wurtzite ZnO (space group P63mc), O-site B by r2SCAN -> Bader charge of the B atom (defect charge +5) 2.41 e